First-principles data

Q: What does r2SCAN give for CaO4W in Pbcn?
A: The ΔHf is -2.85 eV atom⁻¹.
In experiments on CaO4W (tetragonal, I41/a), the formation enthalpy is -1641 kJ/mol.

Task: estimate the r2SCAN result for Zr25Pd27Sn26 in R3.
Answer: ΔHf -0.81 eV atom⁻¹